Q: What does B2GP-PLYP-D3(BJ)//ωB97X-D3(BJ) give for the gas-phase dissociative electron attachment e⁻ + CH2Cl2 → CH2Cl⁻ + Cl (remark: not checked against measurements)?
A: The 0 K thermochemical threshold energy is 2.69 eV.